formula  symmetry  case  theory  remark  workfunction [eV]
ZrMn6Ge6  P6/mmm  (10-11) surface, 7.7 Å film  r2SCAN  doubtful  4.5